PBEsol run on Zr6MoAg [C2/m], (100)-oriented surface, 7.0 Å film finished: E_surf = 1.8 J m-2
HSE06 run on Hf5CN4 [C2/m], (100)-oriented surface, 9.2 Å film (remark: doubtful: it includes the strain energy of another functional's geometry) finished: E_surf = 2.6 J m-2
MACE-MPA-0 (machine-learned potential) run on Fe5Rh [C2/m], (100)-oriented surface, 17.2 Å film finished: E_surf = 2.4 J m-2
HSE06 run on CdSnGe2O6 [C2/c], (001)-oriented surface, 10.5 Å film (remark: doubtful: it includes the strain energy of another functional's geometry) finished: E_surf = 0.4 J m-2